{"formula": "FrPbBi", "sg": "Imm2", "xc": "PET-MAD-S 1.6 (machine-learned potential)", "remark": "doubtful: it relaxed to a cell whose proportions differ from the given one's by over 8%", "volume per atom [Å³ per atom]": 44}
{"formula": "SiGe5O12", "sg": "Cm, No. 8", "xc": "DFT-PBEsol", "remark": "doubtful", "hole eff. mass (directional harmonic avg.) [m_e]": 3.716}
{"formula": "Ti6Pt7Al16", "sg": "Fm-3m, No. 225", "case": "Ni atom occupying a Pt lattice site (site 1 of 2), substitution level 1/7", "xc": "optB86b-vdW", "remark": "doubtful: it includes the strain energy of another functional's geometry", "substitution energy [eV]": 1.0}
{"formula": "PdCo2NiGe2", "sg": "P3m1, No. 156", "case": "Pt atom occupying a Ni lattice site, substitution level 1/6", "xc": "DFT-PBEsol", "substitution energy [eV]": 0.3}
{"formula": "Pt5CdP", "sg": "P4/mmm, No. 123", "case": "neutral P antisite on the Pt site (11-fold site), calculated in a cell of 28 atoms", "xc": "mTASK", "average DOS within approximately ±0.4 eV of the Fermi level [states/eV per atom]": 0.285}
{"formula": "(001)-oriented Rb2CdF4 surface", "sg": "I4/mmm, No. 139", "case": "thickness t = 6.9 Å", "xc": "TASK", "VBM depth below vacuum [eV]": 5.6}
{"formula": "CaGe2P2", "sg": "R-3m, No. 166", "xc": "rVV10", "B0 [GPa]": 48}
{"formula": "(110)-oriented Zr3GeO surface", "sg": "Cmcm, No. 63", "case": "thickness t = 6.7 Å", "xc": "DFT-r2SCAN", "⟨dNN⟩ [Å]": 2.317, "height difference between the highest and lowest nuclei in the film [Å]": 5.590, "minimum atomic pair distance r_min [Å]": 2.182}
{"formula": "ZrTiC2", "sg": "R-3m", "case": "(11-20) surface, 4.8 Å film", "xc": "DFT-r2SCAN", "⟨dNN⟩ [Å]": 2.169, "height difference between the highest and lowest nuclei in the film [Å]": 3.144, "minimum atomic pair distance r_min [Å]": 2.131}
{"formula": "NaLuPd6O8", "sg": "Pm-3", "case": "neutral Pd vacancy, 32-atom cell, from the pure elements", "xc": "r²SCAN+D3(BJ)-ATM", "E_f [eV]": 1.5}
{"formula": "Hf2ZrCo", "sg": "Cmc2_1, No. 36", "xc": "DFT-HSE06", "computed electronic band gap [eV]": 0.0}
{"formula": "(100)-oriented Rb2RuCl5Br surface", "sg": "I4mm, No. 107", "case": "thickness t = 10.6 Å", "xc": "WC", "net magnetization [μB per atom]": 0.2}